amorphous SiO₂ with 1.4 free OH per nm², ligand transfer O* + PCl3 → O-PCl2* + Cl*, which hands Cl to a top Si atom (originally bonded to 4 O), periodic surface cell, 1.45 nm² in area | r2SCAN+rVV10 (remark: one patch of a glass that a learned potential made; the site is in a strained three-membered ring; the surface is metastable, as it has a lower form) | chlorine-silicon distance in the transition-state geometry, for the bond that forms: 2.28 Å | phosphorus-oxygen distance in the transition-state geometry, for the bond that forms: 2.15 Å | P-Cl separation at the saddle point (bond broken in the reaction): 2.24 Å | lower bound on the imaginary-mode wavenumber of the transition state: 174 cm-1